Computed values

Ti3Ru2Sn3 in P-62m, (10-10) face, film 12.6 angstroms in thickness; PBEsol; work function 4.2 eV
WMoCrC3 in P3m1, (11-20) face, film 4.3 angstroms in thickness; r²SCAN+rVV10; work function 4.5 eV
TaIr5 in Cmmm, (010) surface, 5.8 Å film; r2SCAN; work function 5.0 eV
PtNi2, (001) film, with a thickness of about 11 Å; PBEsol; work function 5.4 eV
Ca5RhPd4 in P4/mmm, (1 0 1) face, film 10.3 angstroms in thickness; r²SCAN+rVV10; work function 2.9 eV
BaPd2P4 in I4/mmm, (1 0 0) face, film 6.8 angstroms in thickness; rVV10; work function 4.1 eV
Hf3TiSe8, neutral missing hafnium atom (site 2 of 2) in a sheet, periodic cell with 36 atoms; WC; work function 6.0 eV
RhPdAs in P4/nmm, (100) surface, 7.7 Å film; PBEsol; work function 4.7 eV
Sc2AgGa2 in C2/m, (0 1 0) face, film 4.2 angstroms in thickness; r2SCAN; work function 3.9 eV
Ta2NbWC4 in R3m, (11-20) face, film 6.2 angstroms in thickness; r2SCAN; work function 4.2 eV
Zr2NiAsP in P63/mmc, (11-20) surface, 3.8 Å film; BEEF-vdW; work function 4.3 eV
PtSeTe in P21/m, (010) surface, 9.8 Å film; r2SCAN; work function 5.0 eV
CsRbAuP in Ama2, (0 1 0) face, film 7.6 angstroms in thickness; r²SCAN+D4; work function 1.7 eV
CaPb in P4/mmm, (1 0 1) face, film 11.2 angstroms in thickness; r²SCAN+rVV10; work function 3.5 eV
ScAu3 in Pmmn, (1 0 0) face, film 7.2 angstroms in thickness; HSE03; work function 4.4 eV
Fe2Ni3Cu in P4/mmm, (1 0 1) face, film 12.1 angstroms in thickness; PBEsol; work function 4.5 eV